First-principles data

SnSi₃ (R3m, rhombohedral)
functional: DFT (LDA)
wavenumber of the lowest-lying optical phonon at the Brillouin zone centre (negative if imaginary): 80.38 cm⁻¹